Calculated properties

Calculations on a free-standing 2D crystal of rhombohedral PdPt3S8 (space group R-3m) (1-layer) with HSE06+D3 yield a calculated smallest direct gap of 2.223 eV.
With GGA-PBEsol, we obtain for Lu substituting for Ta in Ba2BiTaO6 (space group R-3) (1 in 4) (remark: doubtful) a net spin moment of the cell of 0.166 μB and a largest spin moment on one atom of 0.015 μB.
With r²SCAN, we obtain for As replacing Te (As_Te) (site 1 of 3) in monoclinic AlBa2Te4 (space group P2_1/m) (1 in every 16 substituted) (remark: doubtful) a density of states within about 0.4 eV of the Fermi level of 0.194 states/eV per atom.
Calculations on Cu replacing Rh (Cu_Rh) in cubic ZnRhScMg (space group F-43m) (1 in every 8 substituted) with GGA-PBEsol yield a substitution energy of 0.7 eV.
With GGA-PBEsol, we obtain for cubic PbCoNb (space group F-43m) a volume of 18 Å³/atom.
Calculations on monoclinic AlGa3InAs3Sb2 (space group Cm) with GGA-PBEsol yield an energy of mixing from Ga4AlAs3Sb2 and In4AlAs3Sb2 in the R3m structure of 6.237 meV/atom.
Calculations on Lu replacing Y (Lu_Y) in tetragonal YB4 (space group P4/mbm) (1 in every 8 substituted) with r²SCAN yield a lattice constant a of 7.092 Å, a lattice constant c of 4.011 Å, a mean distance from the doped site to its 18 nearest neighbours of 2.806 Å and a change in volume per atom of -0.471 %.
Calculations on a neutral Si-on-Sn antisite (Si_Sn) in tetragonal SnPdBaSi2 (space group I4mm) (simulation box of 25 atoms) with SCAN yield a density of states within about 0.4 eV of the Fermi level of 0.337 states/eV per atom.
With r²SCAN, we obtain for the (100) surface of CsTiSeS2 (space group P-1) (16.1 Å film) a surface energy of 0.3 J/m2.
Calculations on the (10-10) surface of Pd2Ag7 (space group P-31m) (4.3 Å film) with GAM (remark: doubtful) yield a work function of 4.2 eV.
Calculations on Pd replacing Mo (Pd_Mo) in scheelite-type MoSrO4 (space group I4_1/a) (1 in every 4 substituted) with r²SCAN+rVV10 (remark: doubtful) yield a calculated widest gap near the Fermi level of 2.049 eV.
Calculations on tetragonal Mn3GeC (space group I4/mcm) with MACE-MPA-0 (machine-learned potential) yield a formation energy of -0.2 eV/atom.
With r²SCAN+SOC, we obtain for Mo substituting for Zr in SrZrO3 (space group Pnma) (25% Mo) a net spin moment of the cell of 1.995 μB, a largest spin moment on one atom of 1.579 μB and a largest orbital moment on one atom, in size of 0.129 μB.
With SevenNet-l3i5 (machine-learned potential), we obtain for Ag replacing Ir (Ag_Ir) in cubic RhIrY2 (space group Fm-3m) (1 in every 8 substituted) a substitution energy of 1.0 eV.
With HSE, we obtain for a (100)-oriented tetragonal La3Si2C2 surface (space group I4/mmm) (5.7 Å thick film) (remark: doubtful: it includes the strain energy of another functional's geometry) a surface energy of 1.3 J/m2.
Calculations on In2O3 (space group Pbcn) with HSE06@PBE yield a calculated band gap of 2.4 eV. As measured, In2O3 (cubic bixbyite, Ia-3) has an optical gap of 3.75 eV.
Calculations on a neutral Pt-site vacancy (V_Pt) in cubic PtRh3 (space group Pm-3m) (simulation box of 32 atoms) with r²SCAN yield a density of states within about 0.4 eV of the Fermi level of 1.457 states/eV per atom.
With r²SCAN, we obtain for a neutral O-site vacancy (v_O) in cubic V4Cu3AgO12 (space group Im-3) (simulation box of 40 atoms) a spin polarisation near the Fermi level of 93.45 %, a net spin moment of the cell of 2 μB and a largest spin moment on one atom of 0.771 μB.
Calculations on a (11-20)-oriented hexagonal Zn4Rh2GeSi surface (space group P-6m2) (4.1 Å thick film) with optB88-vdW (remark: doubtful: it includes the strain energy of another functional's geometry) yield a surface energy of 1.2 J/m2.
Calculations on a (100)-oriented orthorhombic CdBeSe2 surface (space group Pmn2_1) (7.8 Å thick film) with HSE yield a surface energy of 0.3 J/m2.
Calculations on tetragonal InPd2Tm2 (space group P4/mbm) with r²SCAN yield a density of states within about 0.2 eV of the Fermi level of 1.391 states/eV per atom, a spin polarisation near the Fermi level of -65.77 % and a largest spin moment on one atom of 1.637 μB.
Calculations on orthorhombic Nb2BaO6 (space group Pbam) with GGA-PBEsol yield an electron effective mass of 0.93 m_e.
Calculations on a (110)-oriented tetragonal Al4Mn surface (space group I4/m) (13.2 Å thick film) with GGA-PBEsol yield a work function of 4.2 eV.
Calculations on a (010)-oriented orthorhombic SnAg2SSe2 surface (space group Cmc2_1) (10.9 Å thick film) with r²SCAN yield a calculated band gap of 0.9 eV.